First-principles data

Formula; System; Theory; Remark; Result
zircon (ZrSiO₄); P-H pair (P_Si–Hᵢ), ground-state configuration in each charge state; HSE06 hybrid DFT; "it may have changed its form; not checked against measurements"; change in formation energy at a hydrostatic volume change of -1.5% (charge -2, Fermi level at the valence band top) 156 meV
fluorinated monoclinic HfO₂(-111) surface at a F coverage of 18.3 nm⁻²; "ligand transfer F* + Al(CH3)3 → CH3* + AlF(CH3)2, which hands CH3 to a top Hf atom (originally bonded to 5 F and 3 O; already with 1 CH3 in place of as many F), 1.31 nm² slab cell"; ωB97M-V//r2SCAN+rVV10; "not checked against measurements; a surface atom is also pulled from its site; the product has a lower form; the starting surface has a lower form; the surface is metastable, as it has a lower form"; "reaction energy (from the separated reactants to the separated products) 1.21 eV; desorption energy of the gaseous product 2.65 eV"
Si₂N₂O in non-crystalline form; reaction Si-N + H2S → Si-SH + H-N of one molecule with one Si-N bond, one representative bond, length 1.75 Å, reacting Si center with 1 O and 3 N neighbors, departing N with 3 Si at 87° and 134° relative to the bond; rev-vdW-DF2 on r2SCAN+rVV10 geometries; "the same calculation in r2SCAN+rVV10 missed its lab check on reaction energies; a learned potential made the glass; the attacked bond doesn't fully break"; reaction energy (from the free gas and the empty glass, negative if favourable) 2.62 eV
amorphous ternary oxide containing gallium and zinc in a mole ratio of 2 to 1; "O atom (bonded to 1 Ga and 2 Zn; 3.52 Å from the defect) at interstitial H (charge -1; as H on metal; nearest metals Zn at 1.6 Å, Ga at 1.8 Å, Ga at 2.9 Å, Zn at 3.1 Å and Zn at 3.2 Å)"; r2SCAN meta-GGA; "such values missed their lab check; a learned potential made the glass; usually not the lowest form at this charge"; "quadrupole coupling C_Q of ¹⁷O 4.46 MHz; field-gradient asymmetry η 0.80"